Computed values

1. 4H-SiC, Rh_i, 4H polytype, charge +1, spin 1, about C3v symmetry, nucleus: Rh with 6 Si at 2.17 to 2.58 Å and 6 C at 2.18 to 2.33 Å, part of the defect and with the most spin: PBEsol on HSE06 geometries (remark: the ground state is unsure) net spin on the atom (in its Voronoi cell) 0.905 electrons
2. HfO2 (Pca21), W on Hf's site, charge -3, spin 1/2, about C1 symmetry, nucleus: Hf with 7 O at 2.05 to 2.25 Å, 3.62 Å from the atom with the most spin: PBEsol on HSE06 geometries (remark: the electron may be partly the host's own) net spin on the atom (in its Voronoi cell) 0.010 electrons